## CuNbBr3Cl3 (R3)
r2SCAN+D4 results
volume: 26.6 Å³/atom